With CCSD(T) with measured sublimation enthalpies and rev-vdW-DF2's formation energy of the solid, we obtain for the reaction TiCpCl3(g) + 7/6 Si3H8(g) → TiSi2(s) + 3/2 SiCl2(g) + 5/2 C2H4(g) + 13/6 H2(g) a change in enthalpy on reaction, ΔH, at 298 K of 1.92 eV.

Calculations on RuF₅(g) + 4 AlH(CH₃)₂(g) → RuAl(s) + 2 Al(CH₃)₂F(g) + AlF₃(g) + 4 CH₄(g) with ωB97M-V with measured sublimation enthalpies and rev-vdW-DF2's formation energy of the solid (remark: this method missed its lab check) yield a change in enthalpy on reaction, ΔH, at 298 K of -17.71 eV.